Calculated properties

crystal & symmetry & case & theory & remark & result \\
\hline
In5GaSe6 & Cm & - & r2SCAN+D3(BJ) & - & directional harmonic mean hole mass ⟨1/m$_h$*⟩⁻¹ 0.239 m_e \\
Hf$_2$ZrS$_6$ & C2/m, No. 12 & - & PBE+D3(BJ) & - & directional harmonic mean hole mass ⟨1/m$_h$*⟩⁻¹ 0.650 m_e; Voigt–Reuss–Hill shear modulus 28.62 GPa; isotropic Young's modulus in the Voigt–Reuss–Hill (VRH) scheme 69.31 GPa \\
NaBaPbReO$_6$ & F$\bar{4}$3m, No. 216 & - & WC & doubtful & directional harmonic mean hole mass ⟨1/m$_h$*⟩⁻¹ 1.996 m_e \\
HfSn$_2$S$_6$ & R$\bar{3}$, No. 148 & - & PBE+D3(BJ) & - & directional harmonic mean hole mass ⟨1/m$_h$*⟩⁻¹ 0.547 m_e \\
Tl$_3$Cl$_2$I & P$\bar{6}$m2, No. 187 & - & PBEsol & - & directional harmonic mean hole mass ⟨1/m$_h$*⟩⁻¹ 0.412 m_e \\
ordered Sn$_{0.5}$Ge$_{0.5}$SSe & Cm, No. 8 & sheet, 2 layers & PBE+D3(BJ) & doubtful: the gap is so narrow that the bands may be inverted & directional harmonic mean hole mass ⟨1/m$_h$*⟩⁻¹ 0.289 m_e \\
ordered Mg$_{0.25}$Cd$_{0.75}$O & Amm2, No. 38 & - & r2SCAN & - & directional harmonic mean hole mass ⟨1/m$_h$*⟩⁻¹ 0.475 m_e \\
PtS$_2$ & P$\bar{3}$m1, No. 164 & sheet, 1 layer & r2SCAN & doubtful & directional harmonic mean hole mass ⟨1/m$_h$*⟩⁻¹ 0.765 m_e \\
Sn3S2Se4 & C2/m & - & PBE+D3(BJ) & - & directional harmonic mean hole mass ⟨1/m$_h$*⟩⁻¹ 0.813 m_e \\
ordered Cd$_{0.5}$Zn$_{0.5}$SnO$_3$ & R3, No. 146 & - & r2SCAN & - & directional harmonic mean hole mass ⟨1/m$_h$*⟩⁻¹ 2.577 m_e \\
LaB$_2$O$_4$Br & P$\bar{1}$, No. 2 & - & PBEsol & - & directional harmonic mean hole mass ⟨1/m$_h$*⟩⁻¹ 1.530 m_e \\
GeSb2Se2Te2 & R3m & - & r2SCAN & - & directional harmonic mean hole mass ⟨1/m$_h$*⟩⁻¹ 0.779 m_e \\
1T-GeI$_2$ & - & - & PBE & doubtful & directional harmonic mean hole mass ⟨1/m$_h$*⟩⁻¹ 0.892 m_e \\
ordered BeCdSe$_{1.5}$Te$_{0.5}$ & Pmm2, No. 25 & - & r2SCAN+D3(BJ) & doubtful & directional harmonic mean hole mass ⟨1/m$_h$*⟩⁻¹ 0.505 m_e \\
InGa$_2$Al$_3$P$_6$ & P31m, No. 157 & - & LDA & - & directional harmonic mean hole mass ⟨1/m$_h$*⟩⁻¹ 0.299 m_e; Voigt–Reuss–Hill shear modulus 47.10 GPa; isotropic Young's modulus in the Voigt–Reuss–Hill (VRH) scheme 119.5 GPa; highest Gamma-point phonon wavenumber of the calculated cell 432.1 1/cm; ΔH$_{mix}$ relative to GaAlP$_2$ (P3m1) and InAlP$_2$ (P3m1) -5.384 meV per atom; polycrystalline Poisson's ratio ν (Hill average) 0.268 \\
Cs2PbCdBr5Cl & Pmmm & - & PBEsol & - & directional harmonic mean hole mass ⟨1/m$_h$*⟩⁻¹ 0.181 m_e \\
ordered Cd$_{0.25}$Mg$_{0.75}$Se$_{0.25}$S$_{0.75}$ & Pmm2, No. 25 & - & GLLB-SC & doubtful & directional harmonic mean hole mass ⟨1/m$_h$*⟩⁻¹ 0.847 m_e \\
BiSb$_3$Se$_2$Te$_4$ & Pm, No. 6 & - & PBE+D3(BJ) & doubtful: the gap is so narrow that the bands may be inverted & directional harmonic mean hole mass ⟨1/m$_h$*⟩⁻¹ 0.119 m_e \\
ordered W$_{0.5}$Mo$_{0.5}$Se$_2$ & Pmma, No. 51 & - & GLLB-SC & - & directional harmonic mean hole mass ⟨1/m$_h$*⟩⁻¹ 0.965 m_e \\
ordered BaTe$_{0.75}$S$_{0.25}$ & Pm$\bar{3}$m, No. 221 & - & PBEsol & - & directional harmonic mean hole mass ⟨1/m$_h$*⟩⁻¹ 0.382 m_e; highest Gamma-point phonon wavenumber of the calculated cell 119.0 1/cm; ΔH$_{mix}$ relative to BaS (Fm$\bar{3}$m) and BaTe (Fm$\bar{3}$m) 61.00 meV per atom \\
ordered AlSb$_{0.75}$P$_{0.25}$ & P$\bar{4}$3m, No. 215 & - & PBE+D3(BJ) & - & directional harmonic mean hole mass ⟨1/m$_h$*⟩⁻¹ 0.205 m_e; highest Gamma-point phonon wavenumber of the calculated cell 368.8 1/cm; ΔH$_{mix}$ relative to AlSb (F$\bar{4}$3m) and AlP (F$\bar{4}$3m) 51.52 meV per atom \\
ordered InSe$_{0.5}$S$_{0.5}$ & P$\bar{3}$m1, No. 164 & - & r2SCAN+D4 & - & directional harmonic mean hole mass ⟨1/m$_h$*⟩⁻¹ 0.297 m_e; Voigt–Reuss–Hill shear modulus 15.14 GPa; isotropic Young's modulus in the Voigt–Reuss–Hill (VRH) scheme 38.33 GPa; elastic stiffness c11 74.01 GPa; elastic stiffness c12 24.63 GPa \\
ordered Al$_{0.75}$In$_{0.25}$P$_{0.5}$As$_{0.5}$ & Fmm2, No. 42 & - & r2SCAN & - & directional harmonic mean hole mass ⟨1/m$_h$*⟩⁻¹ 0.276 m_e \\
HfZrTiS6 & R3 & sheet, 2 layers & LDA & - & directional harmonic mean hole mass ⟨1/m$_h$*⟩⁻¹ 0.205 m_e \\
Li$_6$AsPO$_8$ & Pm, No. 6 & - & PBE & doubtful & directional harmonic mean hole mass ⟨1/m$_h$*⟩⁻¹ 3.477 m_e \\
Y$_2$SiGeO$_7$ & Cm, No. 8 & - & LDA & - & directional harmonic mean hole mass ⟨1/m$_h$*⟩⁻¹ 2.850 m_e \\
Be2MgZn2O5 & Cm & - & PBEsol & doubtful & directional harmonic mean hole mass ⟨1/m$_h$*⟩⁻¹ 1.721 m_e \\
CrOCl & Pmmn, No. 59 & - & r2SCAN & - & directional harmonic mean hole mass ⟨1/m$_h$*⟩⁻¹ 1.091 m_e; maximum local spin moment 2.910 Bohr magnetons \\
ordered W$_{0.5}$Mo$_{0.5}$Te$_2$ & Cm, No. 8 & - & r2SCAN+rVV10 & - & directional harmonic mean hole mass ⟨1/m$_h$*⟩⁻¹ 1.359 m_e \\
Sc2Ga3AlN6 & Cm & - & PBEsol & - & directional harmonic mean hole mass ⟨1/m$_h$*⟩⁻¹ 0.748 m_e \\
Bi$_3$SbSeTe$_5$ & Pm, No. 6 & - & PBE+D3(BJ) & doubtful: the gap is so narrow that the bands may be inverted & directional harmonic mean hole mass ⟨1/m$_h$*⟩⁻¹ 0.085 m_e \\
K$_6$InAs$_3$ & P2$_1$/m, No. 11 & - & r2SCAN+D3(BJ)-ATM & - & directional harmonic mean hole mass ⟨1/m$_h$*⟩⁻¹ 1.965 m_e \\